MgRh2 intermetallic (Fd-3m, no. 227) by HSE06 => density of states within about 0.2 eV of the Fermi level 0.619 states/eV per atom
PbBaGe2O6 (Fm-3m, no. 225) by PBEsol => longitudinal speed of sound in a polycrystal 6.208 km/s, transverse speed of sound in a polycrystal 3.701 km/s, elastic Debye temperature 538.3 K
ordered ScTe0.5S0.5 (P63/mmc, no. 194), -2.4% (0001) biaxial strain by PBEsol => density of states within about 0.2 eV of the Fermi level 0.280 states/eV per atom, energy relative to the unstrained cell 10.91 meV/atom, mean in-plane stress, positive in tension -3.661 GPa
ZnGaAlO4 (zinc gallium aluminum oxide) (I-4, no. 82) by r2SCAN => formation energy -2.31 eV/atom
Sr2CrNbO6 (C2/m), at 2 GPa by HSE06 (remark: not the ground state) => lowest optical phonon at the zone centre (negative if imaginary) 33.76 cm⁻¹
LiCuGa2O4 (lithium copper gallium oxide) (P-6m2, no. 187) by mBEEF (remark: doubtful) => hole mass (harmonic mean over directions) 6.072 m_e
Ni2Ga2Sn intermetallic (P-3m1, no. 164), -1.5% (0001) biaxial strain by r2SCAN => density of states within about 0.2 eV of the Fermi level 0.235 states/eV per atom, mean in-plane stress, positive in tension -3.393 GPa
Sr2SnS4 (strontium tin sulfide) (Ama2, no. 40) by r2SCAN => theoretical band gap 3.05 eV
LaIrBiO6 (P312) by r2SCAN => theoretical band gap 0.00 eV
rock-salt ScS (Fm-3m, no. 225), uniaxial [001] strain of -2.25%, laterally clamped by PBEsol (remark: without LO-TO splitting) => highest zone-center phonon frequency 375 cm-1
ordered RbLiSe0.5Te0.5 (P4mm, no. 99) by HSE06 => mean electron effective mass 0.27 m_e
GeTe (R-3m, no. 166) by MVS => density of states within about 0.2 eV of the Fermi level 0.051 states/eV per atom